At the optB88-vdW//rev-vdW-DF2 level, the Co(CH₂CHCH₂)(CO)₃* + H* → Co(CO)₃* + CH₃CHCH₂* step on the (110) surface of CoSi₂ with mixed Co/Si termination (remark: the same calculation in rev-vdW-DF2 missed its lab check; an adsorbed state has a lower form, perhaps behind a barrier; the path may rise further; only an estimate, as no saddle converged) shows an E_act vs. separately adsorbed reactants of 0.28 eV.
According to DFT (PBEsol), GB diffusion of Hf in the Σ5 (210)[001] symmetric tilt GB of fcc Ir (remark: the same calculation in r2SCAN missed its lab check) has an excess energy of Hf on a substitutional site over the most favorable Hf configuration there of 0.00 eV, an E(Hf_Ir + V_Ir pair) − E(most stable Hf state there) of 0.62 eV and a ΔE of the Hf interstitial or interstitialcy vs. the most stable Hf configuration there of 1.78 eV.
According to DD-PBE0 on HSE06 geometries, a nearest-neighbor F(O)–Hᵢ pair in periclase (MgO) (charge +1, spin 1/2, about C3v symmetry, nucleus: Mg with 6 O at 2.08 to 2.12 Å, 3.59 Å from the atom with the most spin, mean of 6 alike) (remark: this charge is never the stable one; the isotropic part lacks core polarization) has a ²⁵Mg isotropic hyperfine coupling constant of -0.60 MHz and a ²⁵Mg axial hyperfine parameter b (A∥ = a + 2b) of -0.18 MHz.
At the r²SCAN+rVV10 level, the reaction Ga-O + NH3 → Ga-NH2 + H-O of one molecule with one Ga-O bond in amorphous InGaZnO4 (at one 1.91 Å bond picked for a low transition state, with the attacked Ga bonded to 5 O, and the leaving O to 2 Ga and 1 In at angles of 104° and 105° to the bond, in the product) (remark: a learned potential made the glass; other bonds change too) shows a Ga(attacked)–O(leaving) distance of 2.82 Å, a distance from the molecule-derived N to the attacked Ga site of 2.01 Å, a distance of the transferred hydrogen atom from the molecule's nitrogen atom of 3.63 Å and a distance d(O–H) between the leaving and transferred atoms of 0.99 Å.
According to transition-state theory on HSE06-D3(BJ)//r²SCAN+rVV10, the reaction N2H4(g) → NH2* + NH2* (dissociative adsorption; NH2 goes to the N atom and NH2 to the In atom) at two bonded surface atoms (bare In and bare N) on bare InN(112̄0) (lateral cell area of 1.40 nm²) (remark: r2SCAN+rVV10 missed its lab check on barriers; a higher saddle may lie on the way) has a log₁₀ of the rate of crossing the barrier from the gas, per free site, in s⁻¹, at p = 1 Torr and T = 550 °C of -9.0, a log₁₀ of the rate of crossing the barrier from the gas, per free site, in s⁻¹, at p = 1 Torr and T = 700 °C of -7.3, a log10 of the rate constant in s⁻¹ from the adsorbed state at 400 °C of -13.8, a log10 of the rate constant in s⁻¹ from the adsorbed state at 550 °C of -8.6 and a log10 of the rate constant in s⁻¹ from the adsorbed state at 700 °C of -5.1.
At the HSE06 hybrid DFT level, a Si dangling bond (backed by two O and one Ge) near the interface of SiO2 on Ge(001) (1.1 Å into the amorphous SiO2 from interface 2, total charge 0, reaction: Si• + H2 → Si-H + H) (remark: one path at one site in one model; the dangling bond's spin starts on another atom; the bonds that change differ from those named; this method missed its lab check) shows an E(separated products) − E(separated reactants) of 0.77 eV.
At the r²SCAN-D4//rev-vdW-DF2 level, the sublimation Mg2(C9H20NSi)4(s) → Mg2(C9H20NSi)4(g) (C9H20NSi has SMILES C[Si](C)(C)[N-]C1CCCCC1) (molecular crystal, space group P-1, 1 formula unit per primitive cell) (remark: the same calculation in rev-vdW-DF2 missed its lab check on differences between like compounds) shows a sublimation energy excluding zero-point and thermal contributions of 178.7 kJ mol⁻¹, an enthalpy of sublimation at 298 K of 178.1 kJ mol⁻¹ and a change in D4 dispersion energy on sublimation (static, gas minus crystal) of 135.7 kJ mol⁻¹.
At the r²SCAN+rVV10 level, one triplet O2 molecule in amorphous SiOₓ with x = 1.75 (modelled as Si40O70) (at one cell's bottleneck, in a ring of 7 Si and 7 O atoms, centred 1.9 Å from the nearest atom of the undisturbed glass, closest contact O to O 2.48 Å) (remark: not checked against measurements; the glass is a bond-switching model; the search can miss sites where the gas takes an electron or reacts) shows a bottleneck energy of the easiest permeation path through the glass, relative to the permeant in vacuum of 0.83 eV, a percolation barrier for diffusion through the glass, measured from the deepest site of 1.13 eV and a zero-point energy correction to the permeation barrier of 0.05 eV.
At the r2SCAN meta-GGA level, a nearest-neighbor C(Al)–V(O) pair in α-Al₂O₃ (M_tot = 1 μ_B at q = -2, M_tot = 0 μ_B at q = -3, metastable state at q = -2) (remark: it has rearranged away from the named sites; the same atoms are lower as another defect; one charge is never the lowest (negative U); a lower electronic state was found; this method missed its lab check) shows a triple acceptor level (−2/−3) above Ev of 1.96 eV and a triple acceptor level (−2/−3) below Ec of 5.19 eV.
At the r2SCAN meta-GGA level, a Ga atom (neighbours O at 1.84, 1.86 and 1.87 Å; H at 1.66 Å; nearest metal Zn at 2.71 Å; 1.66 Å from the defect) at an O vacancy holding one H (charge +1; as H on metal; the missing O was bonded to 1 Ga and 2 Zn; nearest metals Ga at 1.7 Å, Zn at 1.9 Å, Zn at 3.3 Å, Zn at 3.3 Å and Ga at 3.3 Å) in a-GaZnO (Ga:Zn = 1:2) (remark: not checked against measurements; a learned potential made the glass; without the cell's charged background, about 0.2 eV higher per unit of positive charge; with the core hole its sign may differ) shows a Ga 1s XPS binding energy shift (initial-state approximation) referenced to the mean of all Ga sites in the defect-free film of 0.87 eV and an initial-state gallium 1s core-electron binding energy minus that of the same atom without the defect of 0.73 eV.
According to HSE06 hybrid DFT, a nearest-neighbor Sr(Hf)–Hᵢ pair in monoclinic HfO₂ (charge 0, spin 1/2, about C1 symmetry, nucleus: Hf with 7 O at 2.02 to 2.44 Å, 2.03 Å from the atom with the most spin) (remark: this charge is never the stable one; the isotropic part lacks core polarization) has an isotropic hyperfine coupling constant of ¹⁷⁷Hf of -24.3 MHz and a ¹⁷⁷Hf anisotropic hyperfine parameter b (A∥ = a + 2b) of -0.92 MHz.
According to RPBE on r²SCAN+rVV10 geometries, a tetragonal PbZr₀.₅Ti₀.₅O₃(001) thin film (space group P4mm) with gold (001) top and bottom electrodes shorted together (16 cation planes thick, ending in (Zr,Ti)O2 below and PbO above, ordered alloy, fcc Au strained to fit the film, abrupt single-domain model) (remark: not checked against measurements) has an up-polarity energy with respect to down polarity of -1.03 J m⁻².
According to r²SCAN+rVV10, a cluster of 3 nickel atoms on a bare (101̄0)-oriented wurtzite ZnO substrate (lowest-energy 3D or upright configuration) (remark: the heaped form may be barely stable, or a saddle) has a shortest Ni-Ni bond length in the cluster of 2.18 Å, a nearest-neighbor distance to a surface O atom of 1.91 Å, a Q_Bader of the cluster of 0.63 e, a total Hirshfeld spin moment of the cluster of 2.9 μB and an E_adh, frozen free-cluster reference (positive = bound) of 3.95 eV.
At the RPBE//r²SCAN+rVV10 level, the reaction N(surface) + 3 HF(g) → 3 F(surface) + NH3(g) on initially bare AlN(10-10), after replacing 4.3 N per nm² by 3 F each (0.93 nm² cell) (remark: not checked against measurements; a rebuilt layer, which a real surface needn't reach) shows a coverage-averaged reaction energy, 3.2 nm⁻² → this coverage of -3.72 eV.
At the r2SCAN meta-GGA level, a V_O–H complex near the Si(001)/HfO₂ interface (6.5 Å deep in a-HfO₂ from interface 1 (top (001) surface of Si)) (remark: one site in one model; a lower structure may be missing; not checked against measurements) shows a binding energy of H relative to an interstitial H 6.9 Å into the amorphous HfO₂, EF at the valence-band maximum of Si (positive = bound) of 0.39 eV and an E_bind(H) referenced to H interstitial 6.9 Å deep in a-HfO₂, EF = (EV + EC)/2 of Si, positive for binding of 1.15 eV.
According to r²SCAN ΔSCF on r²SCAN+rVV10 geometries, a surface Al atom (bonded to 7 Al, and to C of the adsorbate; 0.3 Å above the adsorbate-free surface's top heavy atom) beside the adsorbed product of the step CoCp2 → Co(C5H5)* + C5H5* on bare Al(111) (coverage 0.91 per nm²) (remark: its lab check passed, but had no case like this; the product may have lower forms) has an Al 2p3/2 BE (vs. EF, one-point calibration to experiment) of 72.99 eV, an Al 2p3/2 chemical shift referenced to the substrate's own Al 2p3/2 line of 0.34 eV, an Al 2p3/2 core-level shift excluding final-state screening, relative to the same line of the substrate of 0.37 eV and a final-state contribution to the Al 2p3/2 core-level shift relative to the substrate peak of -0.03 eV.
According to rev-vdW-DF2, the reaction Ni(CH2CHCH2)2* → Ni(CH2CHCH2)(CH2CHCH)* + H* on Al/Ni-terminated NiAl(110) precovered with 5.3 C2H5 per nm² (0.94 nm² cell) (remark: this method missed its lab check on clean surfaces' barriers; the layer has a lower arrangement that the search missed; the layer rearranges into a higher form than its reference, and a lower one may exist; it binds differently on the clean surface) has an ETS(covered) − ETS(clean), both relative to the gas phase of 1.52 eV.
According to r²SCAN ΔSCF on r²SCAN+rVV10 geometries, a surface O atom (bonded to 3 La, and to Si of the adsorbate; 0.5 Å above the adsorbate-free surface's top heavy atom) beside reacted SiH2Cl2 (split into ClH2Si (on La and O) and Cl (on La)) on bare hexagonal La2O3(0001) (coverage 0.83 per nm²) (remark: its lab check passed, but had no case like this; the substrate's O line converged slowly; other products may be lower) has an O 1s core-level shift excluding final-state screening, relative to the same line of the substrate of 1.43 eV.
At the r2SCAN meta-GGA level, an O atom (bonded to 1 In, 1 Ga and 2 Zn at 1.92 to 2.25 Å) in amorphous In-Ga-Zn oxide (In:Ga:Zn = 1:3:6) (defect-free, quenched sample 6) (remark: such values missed their lab check; a learned potential made the glass; the sign means little, as η is near 1) shows a C_Q (e²qQ/h) of ¹⁷O of -2.42 MHz and an asymmetry parameter of the nuclear quadrupole interaction of 0.98.
According to r²SCAN+rVV10, the band of the rock of NH2 bonded to Ga (2 modes per cell) at the reacting site before the step N-H* + SiMe3(NMe2) → N-SiMe3* + HNMe2 on (101̄0) face of GaN whose topmost Ga atoms each carry one NH₂ and whose topmost N atoms each carry one H (A_cell = 1.0 nm²) has a harmonic vibrational frequency (intensity-weighted average) of 849 cm-1 and a harmonic frequency ω of the deuterated analog (D for H) of 624 cm-1.
According to HSE06 hybrid DFT, a three-N-backbonded Si dangling bond plus SH near the interface between Si₃N₄ and the polar faces of GaN (Si₃N₄/GaN interface #2 (N-polar, (0001̄)), 1.0 Å on the amorphous Si₃N₄ side) (remark: one site in one model) has a M_tot (spin) for charge state +1 of 1 μB and a peak single-atom spin from Hirshfeld population analysis, on N, in the +1 charge state of 0.48 μB.
According to r2SCAN meta-GGA, an O atom (bonded to 3 Ga at 1.86 to 1.88 Å) in a-GaZnO (Ga:Zn = 5:1) (defect-free, melt-quenched sample 3) (remark: such values missed their lab check; a learned potential made the glass) has a C_Q (e²qQ/h) of ¹⁷O of 5.14 MHz and an asymmetry parameter of the nuclear quadrupole interaction of 0.26.
According to r2SCAN meta-GGA, interstitial O next to a vacancy of Al in Al5W in P6322 (vacancy on the 2b Al site, in a hole beside the vacant site) has a point-defect relaxation volume from a 216-site supercell calculation of 4.8 Å^3, a minimum interatomic distance between the defect atom and Al of 1.81 Å and a distance from the O defect atom to the center of the vacant site of 2.37 Å.
At the HSE06 on r²SCAN geometries level, a Ga atom (bonded to 5 O; 3.94 Å from the defect) at an O vacancy holding two H (charge 0; as two H on metals; the missing O was bonded to 3 Ga; nearest metals Ga at 1.9 Å, Ga at 2.0 Å, Ga at 2.1 Å, Ga at 3.7 Å and Ga at 3.9 Å) in a-InGaO (In:Ga = 1:5) (remark: such values missed their lab check; a learned potential made the glass) shows a gallium-71 quadrupolar coupling C_Q of -15.0 MHz.